## InGaZnO$_4$, recoil event initiated on the oxygen sublattice, layered, Ga/Zn-ordered structure, axes b < a < c, bonded to 2 Ga and 2 Zn, 182-atom cell at 0 K, kicked along [0.08 1 0.03], 40° from pointing at a bonded neighbour, on a line that passes 0.6 Å from the O atom 3.2 Å ahead, one trajectory after a recoil of 17.2 eV
r2SCAN molecular dynamics results
remark: may be off, as a trajectory didn't conserve energy well
closest In-In approach in the cell: 3.17 Å
closest In-O approach in the cell: 2.01 Å
closest In-Zn approach in the cell: 3.17 Å
closest O-O approach in the cell: 1.36 Å
closest O-Zn approach in the cell: 1.46 Å
closest Zn-Zn approach in the cell: 2.51 Å